First-principles data

the Hf-Ag-Zn compound Hf$_{2}$AgZn$_{16}$ (R3m, no. 160) was studied in r²SCAN, where its interband contribution to ε$_{2}$ at 0.5 eV equals 69, its interband contribution to ε$_{2}$ at 0.75 eV equals 52, its interband contribution to ε$_{2}$ at 1 eV equals 38, its interband contribution to ε$_{2}$ at 1.25 eV equals 30, its interband contribution to ε$_{2}$ at 1.5 eV equals 25 and its interband contribution to ε$_{2}$ at 2 eV equals 27.
Within HSE, technetium phosphide (TcP$_{3}$) (Pnma, no. 62) is found to have a calculated E$_{g}$^dir of 0.94 eV and a bandgap calculated with spin–orbit coupling (SOC) of 0.91 eV.
cesium mercury bromide (Cs$_{3}$HgBr$_{6}$) (Cmc2$_{1}$, no. 36) was studied in r2SCAN+rVV10, where its Drude plasma energy ħΩ_p equals 2.13 eV, its v$_{F}$,rms equals 12.6 ×10⁵ m/s, its ρ$_{0λ}$ product equals 137 ×10⁻¹⁶ Ω m², its minimum plasma frequency equals 0.00 eV, its highest plasma frequency ω$_{p}$ in any direction equals 3.68 eV and its best-axis ρλ equals 45.6 ×10⁻¹⁶ Ω m².
Within r²SCAN, cobalt rhodium telluride (Co$_{2}$RhTe$_{6}$) (C2/m, no. 12) is found to have a Co 3d projected DOS at the Fermi level (states/eV per Co atom) of 0.39, a Rh 4d projected DOS at the Fermi level (states/eV per Rh atom) of 0.38, a Te 5s projected DOS at the Fermi level (states/eV per Te atom) of 0.028 and a Te 5p projected DOS at the Fermi level (states/eV per Te atom) of 0.14.
radium scandium americium oxide (Ra$_{2}$ScAmO$_{6}$) (Fm-3m, no. 225) was studied in r²SCAN, where its average net Bader charge per Ra atom equals 1.61 e, its average net Bader charge per Sc atom equals 2.09 e, its average net Bader charge per Am atom equals 2.39 e and its average net Bader charge per O atom equals -1.28 e.
zirconium ruthenium platinum antimonide (Zr$_{2}$RuPtSb$_{2}$) (I-42d, no. 122) was studied in r2SCAN shifted to the HSE06 gap, where its ordinary index n$_{o}$ at 589 nm (E ⊥ c) equals 4.97 and its RI at 589 nm (along c) equals 4.95.
Within r²SCAN, NbNi9As2 (P4/mmm) is found to have a local magnetic moment on As of 0.06 μB.
CeMgPa2O8 (I-4m2) was studied in r²SCAN, where its formation energy per atom equals -3.68 eV/atom.
the Nb-Mn-Ru-Ir compound NbMnRuIr (F-43m, no. 216) was studied in r²SCAN, where its Fermi-level density of states g(E$_{F}$) in the presence of SOC equals 0.16 per eV per atom and its cohesive energy with SOC equals 5.98 eV/atom.
Within r²SCAN, copper vanadium oxide (CuV$_{3}$O$_{8}$) (Cm, no. 8) is found to have an elastic constant C$_{46}$ of 1.2 GPa.
Within r²SCAN, GdRu4B4 (I41/acd) is found to have a gadolinium electric field gradient (V$_{zz}$) of -5.87 ×10²¹ V/m², a Gd quadrupolar asymmetry parameter η$_{Q}$ of 0.29, an absolute value of the nuclear quadrupole coupling constant of gadolinium of 180 MHz, a frequency of the uppermost Gd NQR line of 91.4 MHz, a ruthenium electric field gradient (V$_{zz}$) of -5.66 ×10²¹ V/m² and a Ru quadrupolar asymmetry parameter η$_{Q}$ of 0.82.
Within r²SCAN, niobium telluride (Nb$_{3}$Te$_{2}$) (P2$_{1}$/m, no. 11) is found to have an interband contribution to ε$_{2}$ at 3 eV of 15 and an interband contribution to ε$_{2}$ at 5 eV of 9.0.
Within r²SCAN, the Ti-Ta-Nb compound TiTa$_{2}$Nb$_{3}$ (C2/m, no. 12) is found to have a width of the hyperbolic region of 0.00 eV and a mean interband ε″ (800–2500 nm) of 44.
the Gd-Al compound GdAl$_{3}$ (R-3m, no. 166) was studied in r²SCAN, where its (ρλ)_max (worst transport axis) equals 23.3 ×10⁻¹⁶ Ω m².
PbSiF6 (R-3m) was studied in r²SCAN, where its basal-plane hole effective mass equals 2.7 m_e and its m$_{h}$* along c equals 1.1 m_e.
NiS2O6 (R3) was studied in r2SCAN+U+rVV10, where its average net Bader charge per Ni atom equals 1.43 e, its average net Bader charge per S atom equals 3.29 e and its average net Bader charge per O atom equals -1.33 e.